[DFT-LDA] anatase TiO2 with 1 Lu for Ti and 1 F for O in 16 formula units, lowest arrangement found, stress-free, space group Pmm2, the ideal anatase cell's axes a ≤ b (remark: not checked against measurements; functionals disagree on whether it's polar; includes local shifts around the defects): site-averaged Ti polar displacement δ_a = 0.000 Å, b component of the average Ti polar displacement = 0.000 Å, mean Ti polar displacement ⟨u_c⟩ = 0.017 Å
[r²SCAN+rVV10] (Bi, Sc) co-substituted perovskite SrTiO3 (4 Bi on Sr sites and 4 Sc on Ti sites per 8 formula units), single SQS, fully relaxed, space group Cc, pseudocubic a ≤ b ≤ c (remark: not checked against measurements; omits the quantum motion that keeps real SrTiO3 non-polar; includes local shifts around the defects): site-averaged Ti polar displacement δ_a = 0.019 Å, b component of the average Ti polar displacement = 0.154 Å, mean Ti polar displacement ⟨u_c⟩ = 0.154 Å